{"formula": "monoclinic hafnia", "case": "complex of a lanthanum-for-hafnium substitution and copper at an interstitial site, charge +1, spin 1/2, about C1 symmetry, nucleus: Hf with 7 O at 2.05 to 2.23 Å and 1 Cu at 2.56 Å, 2.56 Å from the atom with the most spin", "xc": "HSE06", "remark": "hardly checked against measurements for such a metal; the isotropic part lacks core polarization", "A_iso(¹⁷⁷Hf) [MHz]": -5.51, "¹⁷⁷Hf anisotropic hyperfine parameter b (A∥ = a + 2b) [MHz]": -0.28}
{"formula": "HfZrO4", "sg": "Pc", "case": "Al on Hf's site next to W on Hf's site, polar orthorhombic phase, Hf and Zr in alternate (001) planes, charge -1, spin 1, about C1 symmetry, nucleus: Hf with 7 O at 2.05 to 2.26 Å, 3.54 Å from the atom with the most spin", "xc": "PBEsol on HSE06 geometries", "remark": "hardly checked against measurements for such a metal; the isotropic part lacks core polarization", "A_iso(¹⁷⁷Hf) [MHz]": 3.84, "¹⁷⁷Hf anisotropic hyperfine parameter b (A∥ = a + 2b) [MHz]": 0.28}